Calculated properties

[r2SCAN] orthorhombic TiSiGe (space group Fdd2) (remark: doubtful: it includes the strain energy of another functional's geometry): energy of formation = -0.44 eV/atom